r2SCAN meta-GGA gives Ba3InRuIrO9 in P6_3mc a quadrupole coupling size (Ru) of 27.0 MHz and a highest NQR line (Ru) of 8.07 MHz.
r2SCAN meta-GGA predicts that LaMgPd4Zn2 in R-3m has a field gradient Vzz (La) of -14.8 ×10²¹ V/m², a field gradient's asymmetry (La) of 0.00, a quadrupole coupling size (La) of 73.9 MHz, a highest NQR line (La) of 15.8 MHz, a field gradient Vzz (Mg) of -0.11 ×10²¹ V/m² and a field gradient's asymmetry (Mg) of 0.00.
r2SCAN meta-GGA gives MgNi4Bi in F-43m a computed band gap of 0.0 eV.
r2SCAN+rVV10 gives Sr2Pt4Bi3Sb in P-4m2 a resistivity times mean free path along worst axis of 60.8 ×10⁻¹⁶ Ω m².
r2SCAN+rVV10 shifted to the HSE06 gap predicts that Cs3NpCl6 in C2/m has a refractive index at long wavelengths of 1.60, an electronic permittivity of 2.56, a refractive index at 589 nm of 1.62, a birefringence at long wavelengths of 0.016, a birefringence at 589 nm of 0.019 and a Abbe number of 45.
r2SCAN meta-GGA gives YTa2Fe9 in R-3m a states at the Fermi level per eV per atom of its element (Y 4d) of 0.24, a states at the Fermi level per eV per atom of its element (Ta 5d) of 0.74 and a states at the Fermi level per eV per atom of its element (Fe 3d) of 0.35.
r2SCAN+rVV10 gives La4BiSb2Te in P2/m a colour CIELAB (L*) of 67, a colour CIELAB (a*) of -1, a colour CIELAB (b*) of 1 and a colour CIELAB (C*) of 1.
r2SCAN+rVV10 gives K3Po2 in C2/c a states at the Fermi level per eV per atom of its element (Po 6p) of 0.22.
r2SCAN+rVV10 shifted to the HSE06 gap gives KCaTaS4 in P2_1/m a refractive index at 589 nm (nearly perpendicular to the ab plane) of 2.25, a refractive index at 589 nm (along b) of 2.30 and a refractive index at 589 nm (at 7° from a) of 2.36.
r2SCAN+rVV10 predicts that RbAg2Br4 in P42/mmc has a wavelength (dip in reflectance) of 530 nm and a reflectance (dip in reflectance) of 3 %.
r2SCAN meta-GGA predicts that Ba2CuGa3Al4 in P-4m2 has an electrons per atom (filled shells, Ga 4p) of 2.6, a band centre from the Fermi level (filled shells, Ga 4p) of -2.73 eV, an electrons per atom (filled shells, Al 3p) of 2.3 and a band centre from the Fermi level (filled shells, Al 3p) of -3.00 eV.
r2SCAN+rVV10 gives CsAtCl2 in R-3m a mean electron mass of 1.10 electron masses.